{"compound": "clean molybdenum (110) surface", "system": "ordered monolayer of the thiol C11H25NS (R-SH → RS* + ½ H2, R = 11-aminoundecyl), packing density 4.77 molecules/nm², 1 per supercell", "method": "r²SCAN+rVV10 on rev-vdW-DF2 geometries", "remark": "not checked against measurements", "reaction energy per molecule relative to the uncoated surface and gas-phase molecules (negative = favorable) [eV]": -3.60, "bare-surface work function Φ0 [eV]": 4.76}